Simulation summary

compound	symmetry	system	theory	remark	result
amorphous SiO2 with 4.1 OH per nm², carrying the product of O-H* + Mo(C6H6)2 → O-Mo(C6H6)(C6H6·H)*	-	H2 adsorbed, 1.45 nm² cell	r²SCAN+rVV10	one patch of a glass that a learned potential made; the precursor's own reaction is doubtful; the slab has a lower form	change in the cell's dipole moment on adsorption (positive if its positive end points outward) 0.01 e Å; zero-point correction to the adsorption energy 0.07 eV; harmonic entropy of adsorption (250 °C, 1 bar) -81 J/(mol K)
gaseous NbCl5(PH3)	-	name: pentachloro(phosphine)niobium	B2GP-PLYP-D3(BJ)//ωB97X-D3(BJ)	not checked against measurements; DFT may falsely share the charge between the ion's pieces	adiabatic ionization energy (the cation is in loosely held pieces) 9.31 eV
amorphous InGaZnO4 (a-InGaZnO4)	-	In atom (bonded to 5 O at 2.09 to 2.25 Å), defect-free, quenched sample 2	LAK on r²SCAN geometries	such values missed their lab check, which had only other elements; a learned potential made the glass	quadrupole coupling C_Q of ¹¹⁵In 301 MHz
CHCHCHCHCHCH(ads) → 2 CHCHCH(ads) on Cu(111)	-	-	harmonic transition-state theory on rev-vdW-DF2	this method missed its lab check on barriers	log10 of the forward rate constant in s⁻¹ (200 °C) -3.3; log10 of the forward rate constant in s⁻¹ (300 °C) -0.4; log10 of the forward rate constant in s⁻¹ (400 °C) 1.7; log10 of the backward rate constant in s⁻¹ (300 °C, per site at unit coverages) 9.2
gas-phase reaction Hf(SiMe3)(NMe2)3 → Hf(NMe2)3 + SiMe3	-	-	PBE0-D3(BJ)	not checked against measurements	bond dissociation enthalpy at 298 K 275.3 kJ/mol; reaction entropy at 298 K and 1 bar 189 J/(mol K)
SiH2Cl2 adsorbed on diamond(100)-(2×1), with one H on each dimer atom	-	coverage 0.99 per nm², intact	HSE06-D3//r²SCAN+rVV10	not checked against measurements	adsorption energy (negative if bound) -0.36 eV
OSG (SiCOH) with a Si-CH2-Si to Si-O-Si ratio of 1:3 (Si32C16O48H32 cell)	-	reaction Si-C + H2O → Si-OH + H-C of one molecule with one Si-C bond, at one 1.86 Å bond picked as typical, with the attacked Si bonded to 3 O and 1 C, and the leaving C to 2 H and 2 Si at angles of 106°, 109° and 117° to the bond	r²SCAN on r²SCAN+rVV10 geometries	barely checked against measurements; the glass is a bond-switching model; probably about 0.2 eV too low, to judge by coupled cluster on molecules	transition-state energy (relative to the free gas and the empty glass) 2.03 eV; activation barrier (from the molecule's lowest state beside the bond) 2.31 eV
NO* on Ni/Si-terminated NiSi(111)	-	1.16 nm² cell	r²SCAN+rVV10//rev-vdW-DF2	not checked against measurements; the surface itself rearranges; at best metastable in rev-vdW-DF2; the program warned about an electronic state	mean adsorption energy per adsorbate (negative if bound) (13.0 per nm²) -1.44 eV
Au3Cd	Pm-3m, no. 221	-	RPBE + Boltzmann transport with electron-phonon scattering	the same calculation in r2SCAN missed its lab check	phonon-limited resistivity at 295 K 7.23 μΩ cm; electron mean free path at 295 K, as ρλ over the phonon-limited resistivity 12.6 nm
surface reaction CH4_ads → CH3_ads + H_ads on single-crystal Ru(10-11)	-	-	non-spin-polarized r²SCAN+rVV10//rev-vdW-DF2	the same calculation in rev-vdW-DF2 missed its lab check; these minima needn't be the lowest	forward barrier from the local minimum just before the transition state 0.576 eV; reverse barrier from the local minimum just after the transition state 1.325 eV
OH-terminated m-HfO2(-111) (terminal OH: 2.3 nm⁻², bridging OH: 2.3 nm⁻²)	-	surface O atom (bonded to H and Hf, and to Zn of the adsorbate; 0.1 Å above the adsorbate-free surface's top heavy atom) beside the adsorbed product of the step O-H* + ZnEt2 → O-ZnEt* + C2H6, coverage 0.76 per nm²	r²SCAN on r²SCAN+rVV10 geometries	the product may have lower forms	Bader charge of O (ground state) -1.28 e; Bader charge of O (with the core hole, counting its charge) -0.79 e
the gas-phase dissociation GaO → Ga + O	-	-	PBE0-D3(BJ)//ωB97X-D3(BJ)	not checked against measurements	bond dissociation energy at 0 K 4.04 eV
tetragonal (P42/nmc) HfO2 with Lu on 3.12% of the cation sites and Ta on 3.12% of the cation sites	-	stress-free, one quasi-random Hf30LuTaO64 cell	DFT (r2SCAN)	not checked against measurements; the tetragonal cell is distorted, and is tetragonal only on average; the cell is held, and may deform if free	mean optical permittivity 4.71
gas-phase reaction Hf(OiPr)4 + H2O → Hf(OH)(OiPr)3 + iPrOH	-	-	ωB97M-V//PBE0-D3(BJ)	not checked against measurements	reaction enthalpy at 298 K 10.3 kJ/mol; Gibbs energy of reaction at 298 K and 1 bar -3 kJ/mol; Gibbs energy of reaction at 500 K and 1 bar -14 kJ/mol; Gibbs energy of reaction at 700 K and 1 bar -25 kJ/mol
Rh2Si	Pnma	interstitial Si	r²SCAN + transition-state theory with r²SCAN vibrations	this method missed its lab check on diffusion in compounds	log10 of the defect's own diffusion coefficient in cm²/s at 300 °C (along b) -6.6
hydroxylated monoclinic ZrO2(001) (7.5 bridging OH per nm²) with adsorbed H2O	-	coverage 0.93 per nm², intact	ωB97M-V//r²SCAN+rVV10	not checked against measurements	adsorption energy (negative if bound) -0.91 eV